Simulation summary

Crystal & Symmetry & System & Theory & Remark & Formation energy E$_f$ [eV] \\
\hline
tetragonal ordered ZnS$_{0.75}$Te$_{0.25}$ & P$\bar{4}$m2 & neutral Zn$_{Te}$ center, 32-atom cell, from the pure elements & HSE06 & doubtful: it includes the strain energy of another functional's geometry & 2.9 \\
tetragonal ordered Cd$_{0.2}$Zn$_{0.8}$S$_{0.2}$Se$_{0.8}$ & I$\bar{4}$m2 & neutral V$_{Zn}$ center (next to 4 Se), 30-atom cell, from the pure elements & PBEsol & - & 3.3 \\
MnCoAl12 & Amm2 & neutral Mn-on-Al antisite (next to 9 Al and 2 Co), 42-atom cell, from the pure elements & r²SCAN & doubtful & -0.5 \\
hexagonal SrPt$_3$Ga$_2$ & P6/mmm & neutral Ga$_{Pt}$ center, 36-atom cell, from the pure elements & HSE06 & doubtful: it includes the strain energy of another functional's geometry & 1.8 \\
tetragonal Cu$_2$MnSbS$_4$ & I$\bar{4}$2m & neutral V$_{Mn}$ center, 32-atom cell, from the pure elements & r²SCAN & - & 2.0 \\
rhombohedral LaY$_4$ & R$\bar{3}$m & neutral La$_{i}$ center, 35-atom cell, Y-rich & PET-OMAD-S (machine-learned potential) & - & 0.0 \\
rhombohedral RbTlBr$_3$ & R$\bar{3}$ & neutral V$_{Tl}$ center (site 2 of 2), 40-atom cell, from the pure elements & WC & doubtful: it includes the strain energy of another functional's geometry & 1.9 \\
rhombohedral Sc$_4$IrPt$_2$Zn & R$\bar{3}$m & neutral V$_{Zn}$ center, 32-atom cell, from the pure elements & SevenNet-l3i5 (machine-learned potential) & - & 0.5 \\
monoclinic Ni$_6$AlTe$_2$ & Cm & neutral V$_{Te}$ center (8-fold site), 36-atom cell, from the pure elements & r2SCAN+rVV10 & doubtful: it includes the strain energy of another functional's geometry & 2.7 \\
LiLuS2 & R-3m & neutral Li vacancy, 28-atom cell, from the pure elements & MACE-MPA-0 (machine-learned potential) & - & 2.5 \\
BaFeS2O8 & P-3 & neutral Cu interstitial, 36-atom cell, from the pure elements & r2SCAN+rVV10 & doubtful: it includes the strain energy of another functional's geometry & 3.0 \\
monoclinic ordered Sn$_{0.375}$Ge$_{0.625}$Se$_{0.625}$Te$_{0.375}$ & Cm & neutral V$_{Se}$ center (site 1 of 4), 32-atom cell, from the pure elements & r2SCAN+rVV10 & - & 2.3 \\
Ca3Mg4 & P63/m & neutral Ca vacancy, 28-atom cell, Mg-rich & PBEsol & - & 0.8 \\
La2Ir4ZnGe3 & P-4m2 & neutral Ir vacancy (site 1 of 3), 30-atom cell, from the pure elements & r2SCAN+SOC & doubtful: it includes the strain energy of another functional's geometry & 1.5 \\
tetragonal CsBC$_4$N$_4$ & I4$_1$/a & neutral N$_{B}$ center, 40-atom cell, from the pure elements & r2SCAN+D4 & - & 2.9 \\
rhombohedral BaLa$_2$Pt & R$\bar{3}$m & neutral H$_{i}$ center, 28-atom cell, from the pure elements & PBEsol & - & -0.8 \\
trigonal Zr$_6$RhAs$_2$ & P31m & neutral N$_{i}$ center, 27-atom cell, from the pure elements & AM05 & doubtful: it includes the strain energy of another functional's geometry & -2.1 \\
monoclinic Mg$_6$ZnGa & C2/m & neutral Ga$_{Zn}$ center, 32-atom cell, from the pure elements & r²SCAN & - & 0.0 \\
cubic K$_2$NbSnO$_6$ & Fm$\bar{3}$m & neutral Nb$_{Sn}$ center, 40-atom cell, from the pure elements & PBEsol & - & -6.0 \\
monoclinic AgCu$_4$F$_8$ & C2/m & neutral V$_{F}$ center (site 2 of 3), 26-atom cell, from the pure elements & HSE06 & doubtful: it includes the strain energy of another functional's geometry & 3.3 \\
HfCo4Zn8 & C2/m & neutral H interstitial, 26-atom cell, from the pure elements & PBEsol & - & -0.2 \\
Ba5Pd2Bi & Fmmm & neutral Bi-on-Pd antisite, 32-atom cell, from the pure elements & r2SCAN+SOC & doubtful: it includes the strain energy of another functional's geometry & -1.5 \\
tetragonal Y$_3$Ni$_2$Zn & P4/mmm & neutral V$_{Y}$ center (next to 8 Ni and 6 Y), 24-atom cell, from the pure elements & PET-OMat-S (machine-learned potential) & - & 2.3 \\
monoclinic InGa$_3$Al$_2$N$_6$ & P2 & neutral V$_{Ga}$ center (site 2 of 2), 24-atom cell, from the pure elements & HSE06 & doubtful: it includes the strain energy of another functional's geometry & 7.5 \\
monoclinic WMo$_2$Ge$_3$Si$_3$ & Cm & neutral V$_{Ge}$ center (next to 3 Mo, 5 Si and 2 W), 27-atom cell, from the pure elements & r²SCAN & - & 2.4 \\
rhombohedral Y$_3$NO$_3$ & R$\bar{3}$m & neutral V$_{O}$ center, 28-atom cell, from the pure elements & HSE06 & doubtful: it includes the strain energy of another functional's geometry & 6.8 \\
trigonal ordered Sr$_{0.5}$Ca$_{0.5}$ZnSi & P$\bar{3}$m1 & neutral Ca$_{Zn}$ center, 24-atom cell, from the pure elements & PBEsol & - & 1.7 \\
HfSnTe4 & Cmc21 & neutral Xe interstitial, 36-atom cell, from the pure elements & HSE06+D3(BJ) & doubtful: it includes the strain energy of another functional's geometry & 2.6 \\
cubic YbCu$_4$Cd & F$\bar{4}$3m & neutral Cd$_{Yb}$ center, 24-atom cell, from the pure elements & HSE06 & doubtful: it includes the strain energy of another functional's geometry & 0.5 \\
orthorhombic MnFe$_2$PtNi$_2$ & Pmmm & neutral Ni$_{Mn}$ center, 36-atom cell, from the pure elements & PET-OMat-S (machine-learned potential) & - & -0.3 \\
monoclinic VTaO$_4$ & P2/c & neutral antisite vanadium on the tantalum sublattice, 24-atom cell, from the pure elements & optB88-vdW & doubtful: it includes the strain energy of another functional's geometry & 1.3 \\
cubic PtZn$_3$ & Pm$\bar{3}$m & neutral O$_{i}$ center, 32-atom cell, Pt-rich & HSE06 & doubtful: it includes the strain energy of another functional's geometry & -1.2 \\